First-principles data

r2SCAN gives a (100) thin film of intermetallic ScPd2Cu (~10 Å slab cut parallel to {110} of the tetragonal parent structure, with Mn occupying the outermost Cu sites) an electronic density of states near the Fermi level (within about 0.2 eV) of 0.542 states/eV per atom, a spin polarization near the Fermi level of -14.21 % and a maximum spin magnetic moment on a single atom of 4.467 Bohr magnetons.